Calculated properties

When a free-standing 0.68 nm thick (110) film of Ir (Fm-3m) (5 atomic layers, with 9.5 F atoms/nm² adsorbed in an ordered layer on the top face, 300 K, current along [1-10]) is calculated with PBEsol + non-self-consistent spin-orbit coupling on rescaled r²SCAN geometries (remark: not checked against measurements; functionals differ widely on its moments), the ballistic conductance normalised to width is 12.1 G₀/nm, the G<sub>ballistic</sub>/A is 1.38 ×10¹⁵ S/m², the bulk-normalized ballistic conductance per area is 0.710, the conductivity relative to bulk at the same constant relaxation time is 0.427 and the ballistic conductance relative to the clean film along the same crystal direction is 1.02.

We ran RPBE on rescaled r²SCAN geometries on an unsupported 0.59-nm-thick nanosheet with (101) faces, made of MoSi<sub>2</sub> (I4/mmm, #139) (6 atomic planes, both sides ending in Si 0.99 Å above the adjacent Mo plane as cut, ordered Cl overlayer adsorbed on the upper side at 7.4 atoms nm⁻², current in the [010] direction at 300 K) (remark: not checked against measurements; the adsorbed atoms are so close that they probably repel and overlap) and found that its ballistic-limit G/W (chemical potential shift Δμ = -0.2 eV) is 3.20 G₀/nm, its ballistic-limit G/W (chemical potential shift Δμ = -0.1 eV) is 3.13 G₀/nm, its ballistic-limit G/W (chemical potential shift Δμ = +0.1 eV) is 3.03 G₀/nm and its ballistic-limit G/W (chemical potential shift Δμ = +0.2 eV) is 3.27 G₀/nm.

We ran RPBE on rescaled r²SCAN geometries on an unsupported 0.99-nm-thick nanosheet with (110) faces, made of CuAl<sub>2</sub> (I4/mcm, #140) (ordered hydrogen adsorption at 4.9 atoms/nm² on the upper face of a slab of 9 atomic planes, each side ending in Al initially 1.35 Å from the Al plane beneath, conduction along [001] at 300 K) (remark: not checked against measurements) and found that its ballistic-limit G/W (chemical potential shift Δμ = -0.2 eV) is 7.68 G₀/nm, its ballistic-limit G/W (chemical potential shift Δμ = -0.1 eV) is 8.51 G₀/nm, its ballistic-limit G/W (chemical potential shift Δμ = +0.1 eV) is 7.44 G₀/nm and its ballistic-limit G/W (chemical potential shift Δμ = +0.2 eV) is 6.86 G₀/nm.

When a free-standing 0.74 nm thick (111) film of NiAl (Pm-3m) (9 atomic layers, both faces Al-terminated, with 7.1 F atoms/nm² adsorbed in an ordered layer on the top face, 300 K, current along [1-21]) is calculated with RPBE on rescaled r²SCAN geometries (remark: not checked against measurements), the ballistic-limit G/W (chemical potential shift Δμ = -0.2 eV) is 7.39 G₀/nm, the ballistic-limit G/W (chemical potential shift Δμ = -0.1 eV) is 8.21 G₀/nm, the ballistic-limit G/W (chemical potential shift Δμ = +0.1 eV) is 10.3 G₀/nm and the ballistic-limit G/W (chemical potential shift Δμ = +0.2 eV) is 10.3 G₀/nm.

When an unsupported 1.18-nm-thick nanosheet with (001) faces, made of NbAs (I4<sub>1</sub>md, #109) (8 atomic layers thick, inequivalent surfaces, Nb-terminated top covered by an ordered fluorine overlayer at 8.3 atoms nm⁻², T = 300 K, current ∥ the less conductive in-plane ⟨100⟩ axis) is calculated with PBEsol + non-self-consistent spin-orbit coupling on rescaled r²SCAN geometries (remark: not checked against measurements), the ballistic-limit G/W (chemical potential shift Δμ = -0.2 eV) is 4.78 G₀/nm, the ballistic-limit G/W (chemical potential shift Δμ = -0.1 eV) is 4.10 G₀/nm, the ballistic-limit G/W (chemical potential shift Δμ = +0.1 eV) is 2.98 G₀/nm and the ballistic-limit G/W (chemical potential shift Δμ = +0.2 eV) is 2.03 G₀/nm.

When an unsupported 1.75-nm-thick nanosheet with (0001) faces, made of MoP (P-6m2, #187) (11 atomic layers, Mo-terminated on both sides, ordered O adlayer of 5.5 atoms/nm² on the top surface, T = 300 K, transport along [11-20]) is calculated with DFT (r2SCAN) (remark: not checked against measurements), the ballistic-limit G/W (chemical potential shift Δμ = -0.2 eV) is 11.3 G₀/nm, the ballistic-limit G/W (chemical potential shift Δμ = -0.1 eV) is 10.7 G₀/nm, the ballistic-limit G/W (chemical potential shift Δμ = +0.1 eV) is 11.0 G₀/nm and the ballistic-limit G/W (chemical potential shift Δμ = +0.2 eV) is 11.2 G₀/nm.

We ran RPBE on rescaled r²SCAN geometries on an unsupported 0.66-nm-thick nanosheet with (111) faces, made of Rh (Fm-3m, #225) (thickness 3 ML, temperature 300 K, current direction [10-1]) (remark: not checked against measurements) and found that its ballistic-limit G/W (chemical potential shift Δμ = -0.2 eV) is 18.4 G₀/nm, its ballistic-limit G/W (chemical potential shift Δμ = -0.1 eV) is 18.3 G₀/nm, its ballistic-limit G/W (chemical potential shift Δμ = +0.1 eV) is 17.0 G₀/nm and its ballistic-limit G/W (chemical potential shift Δμ = +0.2 eV) is 17.6 G₀/nm.

When an unsupported 0.62-nm-thick nanosheet with (111) faces, made of Cu (Fm-3m, #225) (slab of 3 atomic layers, ordered F adlayer (9 atoms/nm²) on the top surface, 300 K, transport along [1-21]) is calculated with RPBE on rescaled r²SCAN geometries (remark: not checked against measurements), the ballistic conductance normalised to width is 7.53 G₀/nm, the G<sub>ballistic</sub>/A is 0.917 ×10¹⁵ S/m², the bulk-normalized ballistic conductance per area is 0.855, the conductivity relative to bulk at the same constant relaxation time is 0.660 and the ballistic conductance relative to the clean film along the same crystal direction is 0.821.